Ca2LiZn3Al4 (P-4m2) was studied in r²SCAN+rVV10, where its calculated energy gap equals 0.00 eV.
InAlAs$_2$ (P3m1, No. 156) was studied in LDA, where its calculated energy gap equals 0.58 eV.
HfPd$_4$Al$_3$ (R$\bar{3}$m, No. 166) (ε$_{biax}$ = -1% in the (0001) plane) was studied in r2SCAN, where its calculated energy gap equals 0.00 eV.
tetragonal molybdenum monoboride (P = 4 GPa) was studied in r²SCAN+SOC, where its calculated energy gap equals 0.00 eV. Experiment gives MoB (α, I41/amd) at ambient pressure a band gap of 0 eV (metallic, no gap).
ZnY2Pd3 (P4/mmm) (-1% biaxial strain in the (001) plane) was studied in WC, where its calculated energy gap equals 0.00 eV.
TaNbPd (P4/nmm) (-3% biaxial strain in the (001) plane) was studied in SCAN+rVV10, where its calculated energy gap equals 0.00 eV.
Al2B2P3As (P3m1) was studied in LDA, where its calculated energy gap equals 0.00 eV.
MgHgZnS$_3$ (Imm2, No. 44) was studied in HLE17, where its calculated energy gap equals 2.15 eV.
Ti$_4$Ag$_3$AuZn$_8$ (I4/mmm, No. 139) was studied in PBEsol, where its calculated energy gap equals 0.00 eV.
SnAsO$_4$F (C2/m, No. 12) was studied in HSE06, where its calculated energy gap equals 4.27 eV.
Sc$_2$Al$_3$SiGe (P$\bar{1}$, No. 2) (P$\bar{1}$ ordering, 100% unlike pairs) was studied in HSE06, where its calculated energy gap equals 0.00 eV.
Mg$_2$CdZnTe$_4$ (I$\bar{4}$2m, No. 121) ((001) biaxial strain, ε$_∥$ = +2%, ε$_⊥$ = 0) was studied in HSE06, where its calculated energy gap equals 2.25 eV.
Within PBEsol, InGa$_4$P$_2$As$_3$ (Imm2, No. 44) is found to have a calculated energy gap of 0.44 eV.
Y$_2$AlSi (Amm2, No. 38) was studied in MS1, where its calculated energy gap equals 0.00 eV.
Within evGW@r²SCAN, NiAg$_2$Mn$_2$O$_6$ (R3, No. 146) is found to have a calculated energy gap of 3.22 eV.
Within PBEsol, Lu$_2$NBi (P4/nmm, No. 129) is found to have a calculated energy gap of 0.00 eV.
Within r²SCAN0, Cd$_2$HgS$_3$ (Cc, No. 9) is found to have a calculated energy gap of 2.46 eV.
Within r²SCAN+SOC, AuBe5-type UNi$_5$ (ε$_{biax}$ = +1% in the (001) plane) is found to have a calculated energy gap of 0.00 eV.
Hf$_2$MoMn$_3$ (R$\bar{3}$m, No. 166) was studied in optPBE-vdW, where its calculated energy gap equals 0.00 eV.
InSO3H (P-1) (in the InSeO3H lattice) was studied in DD-r²SCANH, where its calculated energy gap equals 3.48 eV.
Within LDA, InAlPAs (Pmm2, No. 25) (-1.5% uniaxial deformation along [001]) is found to have a calculated energy gap of 0.97 eV.
L12 CoPt$_3$ (ε$_{biax}$ = -1% in the (110) plane) was studied in PBEsol+DMFT, where its calculated energy gap equals 0.00 eV.
Pb$_3$STe$_2$ (Immm, No. 71) (ε$_{biax}$ = +1.5% in the (010) plane) was studied in PBEsol, where its calculated energy gap equals 0.38 eV.
Within HSE06, MgAg$_2$TeSe$_4$ (Imma, No. 74) (ε$_{biax}$ = -0.5% in the (010) plane) is found to have a calculated energy gap of 0.00 eV.
Ti$_3$NbC$_2$N$_2$ (R3m, No. 160) was studied in HSE06, where its calculated energy gap equals 0.00 eV.
Cd3Be2Se4Te (Imm2) was studied in HSE06, where its calculated energy gap equals 1.56 eV.
Within r2SCAN, TaNbIr$_6$ (P$\bar{6}$m2, No. 187) ((0001) biaxial strain, ε$_∥$ = +4.5%, ε$_⊥$ = 0) is found to have a calculated energy gap of 0.00 eV.
Within evGW0@r²SCAN, SnZnSSe (P3m1, No. 156) (ε$_{biax}$ = +2% in the (0001) plane) is found to have a calculated energy gap of 1.53 eV.
C14 Laves phase TaCo$_2$ was studied in LAK, where its calculated energy gap equals 0.00 eV.
C4H12F4O2S2Ge2 (P-1) (at 4.5 GPa) was studied in HSE06, where its calculated energy gap equals 5.38 eV.
In$_2$SnF$_6$ (C2/m, No. 12) was studied in r2SCAN, where its calculated energy gap equals 2.28 eV.
SrNiCu$_4$ (P$\bar{6}$m2, No. 187) (at the lattice parameters of SrPdCu$_4$) was studied in GAM, where its calculated energy gap equals 0.00 eV.